Calculated properties

hexagonal Cr3W4 in P6/mmm by DFT (r2SCAN) (remark: metallic, and in good metals electrons carry most of the heat) => Pugh's ductility index (B/G) 2.79, longitudinal speed of sound 5.48 km s⁻¹, transverse sound velocity 2.70 km s⁻¹, average sound speed v_avg 3.03 km s⁻¹, Debye characteristic temperature 373 K, glass limit of κ_lat 1.0 W/(m K)
hexagonal barium titanate by DFT (r2SCAN) => Pugh's ductility index (B/G) 1.82, longitudinal speed of sound 6.78 km s⁻¹, transverse sound velocity 3.82 km s⁻¹, average sound speed v_avg 4.25 km s⁻¹, Debye characteristic temperature 535 K, glass limit of κ_lat 1.4 W/(m K); vs expt.: BaTiO3 (P4mm): longitudinal speed of sound 5.64 km/s, transverse speed of sound 3160 m/s, or 3.16 km/s (298 K, poled ceramic, constant D)
monoclinic C26H39Cl2N2O4Y in C2 by r2SCAN+rVV10 => Pugh's ductility index (B/G) 2.55, longitudinal speed of sound 3.48 km s⁻¹, transverse sound velocity 1.76 km s⁻¹, average sound speed v_avg 1.98 km s⁻¹, Debye characteristic temperature 284 K, glass limit of κ_lat 0.91 W/(m K)
monoclinic O9P3Te in Cc by DFT (r2SCAN) => Pugh's ductility index (B/G) 1.85, longitudinal speed of sound 3.85 km s⁻¹, transverse sound velocity 2.16 km s⁻¹, average sound speed v_avg 2.40 km s⁻¹, Debye characteristic temperature 297 K, glass limit of κ_lat 0.79 W/(m K)